DFT results

| Formula | Space group | Functional | Average of the 3 shortest interatomic distances from the Br site [Å] |
|---|---|---|---|
| CuInBr₄ | No. 12 | r2SCAN+D3(BJ) | 2.688 |
| MgSn₂Br₆ | No. 12 | r2SCAN+rVV10 | 2.911 |